First-principles data

formula, space group, method, result
Ca3Ni4Si4, "I-43m, cubic", r²SCAN, 450 nm reflectance 39 %; 550 nm reflectance 54 %; 633 nm reflectance 56 %; 650 nm reflectance 56 %
Zr2V12P7, P-6, r²SCAN, plasma frequency ωp 1.51 eV; rms band velocity at the Fermi level 1.53 ×10⁵ m/s; ρ0 × λ 35.9 ×10⁻¹⁶ Ω m²; lowest Drude plasma frequency 1.36 eV; largest principal value of ωp 1.76 eV; resistivity × MFP along the best axis 26.7 ×10⁻¹⁶ Ω m²
MgNbB4, P6/mmm, r²SCAN, σ_abs/V for a small spherical nanoparticle in water at λ = 400–700 nm 15 μm²/μm³; σ_abs/V for a small spherical nanoparticle in water at λ = 700–1350 nm 7.1 μm²/μm³
HoHTe, P-6m2, r²SCAN, V/N 19.1 Å^3/atom